crystal; space group; theory; net magnetization [μ_B/atom]
EuAu3(CN)6·3H2O; P6_3/mcm; r2SCAN+rVV10; 0.25
CoGa4Ir2Y; R-3m; r2SCAN meta-GGA; 0.00
Co3Hf2Sn2; R3m; r2SCAN meta-GGA; 0.00
C2TaV; R-3m; r2SCAN meta-GGA; 0.00
Ce3Os; Pnma; r2SCAN meta-GGA; 0.88
Mn2Nb3O12V; Pc; r2SCAN+U; 0.56
Li2Sc2USe6; C2/m; r2SCAN meta-GGA; 0.00
CaZnZr; I4/mmm; r2SCAN meta-GGA; 0.00
Co5Ga3Ge2; Cmcm; r2SCAN meta-GGA; 0.00
Cr2Ni13; P-1; r2SCAN meta-GGA; 0.46
CrEu2O6Sn; Fm-3m; r2SCAN+U; 1.60
CaRhF6; P312; r2SCAN meta-GGA; 0.00
CsCuF6Pb; Imma; r2SCAN meta-GGA; 0.00
CuFrPaSe3; Cmcm; r2SCAN+rVV10; 0.00
InNi9Zr2; P4/mmm; r2SCAN meta-GGA; 0.03
F3Nb2O3; R-3m; r2SCAN meta-GGA; 0.00
K5O6W; C2/m; r2SCAN meta-GGA; 0.08
KLa2O6Ru; P2_1/c; r2SCAN meta-GGA; 0.00
CaSr15; P4/mmm; r2SCAN meta-GGA; 0.19
Cl6CoPuTl; Cc; r2SCAN+U; 0.00
Fe5GaGe2; I4/mmm; r2SCAN meta-GGA; 1.68
NbPtTi2; Ama2; r2SCAN meta-GGA; 0.00
Al2Pt9V; P4/mmm; r2SCAN meta-GGA; 0.08
BaCs2Cu3F12; C2/m; r2SCAN meta-GGA; 0.00